Computed values

| Compound | Symmetry | Functional | Result | observed |
|---|---|---|---|---|
| IrSi3P3 | P1 | r2SCAN+rVV10 | mass per unit volume 5.28 g/cm^3; decomposition energy (negative if stable) 113 meV/atom; crystal binding energy relative to isolated atoms 5.09 eV atom⁻¹ | - |
| Nb<sub>2</sub>GeC MAX phase | - | DFT-r2SCAN | mass per unit volume 7.82 g/cm^3; decomposition energy (negative if stable) -8 meV/atom; crystal binding energy relative to isolated atoms 6.67 eV atom⁻¹; D(E<sub>F</sub>) 0.33 per eV per atom | density 7.7 g/cm³ (theoretical density from lattice parameters) |
| YFe<sub>2</sub>Al | P6<sub>3</sub>/mmc | DFT-r2SCAN | mass per unit volume 5.71 g/cm^3; decomposition energy (negative if stable) 50 meV/atom; crystal binding energy relative to isolated atoms 4.45 eV atom⁻¹; D(E<sub>F</sub>) 0.74 per eV per atom | - |
| VMo<sub>5</sub> | Cmmm | DFT-r2SCAN | mass per unit volume 9.65 g/cm^3; decomposition energy (negative if stable) -2 meV/atom; crystal binding energy relative to isolated atoms 5.55 eV atom⁻¹; D(E<sub>F</sub>) 0.48 per eV per atom | - |